DFT results

crystal & case & theory & remark & log10 of the Eyring rate constant per bond (s⁻¹) at 80 °C and 1 M etchant \\
\hline
the aqueous cleavage of the Ge-Si bond of GeH2(SiH3)-SiH3 (a cluster model of SiGe) by HF & 2 further explicit waters, etchant at 1 mol/L, direct path with no adduct & PBE0-D3(BJ)/SMD//B3LYP-D4 & this method missed its lab check; the change with temperature is unreliable; ωB97M-V's barriers for Ge and SiGe are far above those from measured etch rates & -16.2 \\